Computed values

Formula, Symmetry, System, Method, Result
tetragonal YPbPO, P4/mmm, -, MACE-MPA-0 (machine-learned potential), volume per atom 20.4 A^3/atom
orthorhombic Ti₂VPtAl₄, Pmmm, at a pressure of 4 GPa, PBEsol, magnetic moment per atom 0.24 μ_B/atom